PBEsol on HSE06 geometries predicts that the Cl(O)–Ga(Zr) complex in monoclinic ZrO2 (charge -1, spin 1/2, on the O site with 3 Zr at a mean 2.09 Å, about C1 symmetry, nucleus: Zr with 7 O at 2.05 to 2.30 Å, 5.64 Å from the atom with the most spin) (remark: this charge is never the stable one) has a net spin on the atom (in its Voronoi cell) of 0.011 electrons.